DFT results

| crystal | symmetry | method | remark | result |
|---|---|---|---|---|
| LiCu8 | P-1 | r2SCAN | - | photon-energy span of the hyperbolic band 0.00 eV; C* (CIE L*C*h) 8; CIE 1976 lightness (L*) 86; a* 1; CIE 1976 colour parameter b* 8; minimum principal-axis plasma energy ħω_p,min 7.01 eV |
| Er2O2CN2 | P-3m1 | optB86b-vdW | 4f moments left out | total magnetic moment per atom 0.00 Bohr magnetons per atom |
| Cu4BaS4 | P-3m1 | r2SCAN+rVV10 | - | density 5.35 g/cm³; energy above the lowest-energy combination of other phases 169 meV per atom; cohesion energy 4.06 eV/atom; density of states at the Fermi energy 0.19 per eV per atom |
| Al5CuSe8 | F-43m | HSEsol | - | volume per atom 20.4 Å3/atom |
| Cr3InMn2Se8 | R-3m | r2SCAN | - | κ-weighted median phonon MFP (r2SCAN, BTE, 300 K) 117.4 nm; four-phonon contribution to the total scattering rate of heat-carrying phonons at 300 K (r2SCAN) 5.49 % |
| Ta2TiSe4 | C2/m | r2SCAN+rVV10 | the magnetic order is undecided | maximum atomic magnetic moment μ_max 1.01 μ_B; saturation magnetization 0.11 T; abs((N_↑ − N_↓)/(N_↑ + N_↓)) at EF 33 %; lowest energy among non-FM spin configurations, referenced to FM 5 meV per magnetic atom |
| rhombohedral FeF3 | - | r2SCAN+rVV10 | without scattering by spins | r2SCAN-BTE κl ∥ a at 300 K 6.48 W m⁻¹ K⁻¹; b-axis lattice thermal conductivity at 300 K from the Boltzmann transport equation with r2SCAN 6.48 W m⁻¹ K⁻¹; lattice thermal conductivity along [001] at 300 K obtained by solving the BTE with r2SCAN force constants 10.13 W m⁻¹ K⁻¹; isotopically pure average lattice thermal conductivity at 300 K (r2SCAN, BTE) 7.71 W m⁻¹ K⁻¹; lattice contribution to the thermal conductivity at 300 K, maximized over direction (Boltzmann equation, r2SCAN functional) 10.13 W m⁻¹ K⁻¹ |
| Al5As3Se3 | Pmm2 | r2SCAN | - | E_f -0.79 eV/atom |